First-principles data

transition-state theory on rev-vdW-DF2//r²SCAN+rVV10 predicts that the reaction O-H* + Ru(EtCp)2 → O-Ru(EtCp)* + EtCpH (Ru(EtCp)2 = bis(ethylcyclopentadienyl)ruthenium) at a full inhibitor layer of trimethoxy(propyl)silane (bound by Si(nPr)(OMe)3 + H* → SiC5H13O2* + CH4O; 2.8 per nm²), less one molecule per cell, on amorphous SiO$_2$ with 4.1×10¹⁴ OH/cm² (1.45 nm² supercell, gas pressure 10 Pa) (remark: not checked against measurements; one patch of a glass that a learned potential made; the slab has a lower form; with estimated vibrations) has an E$_a$(from adsorbed state, 250 °C) in the Arrhenius rate law of 2.36 eV, a lg(k/s⁻¹) for the reaction starting from the adsorbed state, 250 °C of -11.7, a log k$_b$ (base 10, backward reaction, s⁻¹) at 250 °C of 5.4, an Arrhenius desorption energy E$_{des}$ of the gaseous product, T = 250 °C of 1.23 eV, a lg(k$_{des}$/s⁻¹) for gaseous product desorption, T = 250 °C of 5.9 and a log10 of the probability of reaction per gas-surface collision at 250 °C of -23.9.